Calculations on a Cu interstitial defect in GaN (net charge +1 e) with DFT-r2SCAN (remark: such values missed their lab check, which had only other elements) yield an initial-state ΔE<sub>B</sub>(Ga 2p) w.r.t. perfect crystal (avg. of 5 atoms at r = 2.4 Å from defect center, lower-valued of 2 site types at this r) of 0.70 eV and a Ga 2p BE(defective) − BE(pristine), initial state only, single atom, higher-valued of 2 kinds of site at 2.4 Å from the defect centre of 0.74 eV.